Computed values

VO in P63/mmc by r²SCAN -> largest atomic moment 1.97 μB, magnetisation 0.00 T, lead of parallel spins over the best other order -500 meV per magnetic atom
LaAl2Si2 in P-3m1 by PBE -> shear modulus 39 GPa, Young's modulus 99 GPa
Th6ZnGe2 in I4/mcm by r²SCAN -> energy above competing phases 25 meV/atom
Li6Ca3Mg2O8 in R3m by r²SCAN -> formation energy -2.53 eV per atom
Hg2TeBr6 in P1 by HSE06 -> theoretical band gap 1.29 eV
FeZrF6 in P-1 by PBEsol+U+V -> d share of the valence-band top by PBEsol+U+V 84 %, mean U by linear response 7.24 eV, mean V to the ligands by linear response 1.27 eV
NiAl2O4 in R3m by r2SCAN+U -> volume 9.4 Å³ per atom
Ba7O2(O2)5 in I4/mmm by r²SCAN -> formation energy -2.22 eV per atom
NaCaY2F9 in P63 by r²SCAN -> magnetic moment 0.00 μB per atom
TbMg9 in R-3m by PBE -> bulk modulus 37 GPa
AgCrF5 in C2/c by r2SCAN+U -> density 4.52 g/cm³
ordered NiSe1.5S0.5 in R-3, nonmagnetic calculation by r2SCAN+rVV10 -> density 6.47 g/cm³, cohesive energy 3.77 eV/atom, states at Fermi level 0.668 per eV per atom